DFT results

r²SCAN+SOC run on SrAu5Zn [I-4m2], (100) surface, 3.6 Å film finished: density of states within about 0.2 eV of the Fermi energy = 0.353 states/eV per atom
DFT (r2SCAN) run on TiCu2Al4 [R3m], (11-20) surface, 4.2 Å film finished: density of states within about 0.2 eV of the Fermi energy = 0.629 states/eV per atom